Calculated properties

(110)-oriented molybdenum with 3.6 × 10¹⁴ fluorine atoms/cm² added to its bare surface, recoil ejection of Mo from the surface, single MD trajectory, 8.331 eV outward normal recoil of Mo (10 Mo-Mo, 1 Mo-F surface bonds, depth 1.43 Å below the top atom), cell area 0.84 nm², 0 K by r2SCAN molecular dynamics → normal kinetic energy of the Mo atom at 137.81 fs 1.01 eV, normal kinetic energy of the Mo atom at 177.04 fs 0.63 eV, normal kinetic energy of the Mo atom at 229.35 fs 0.42 eV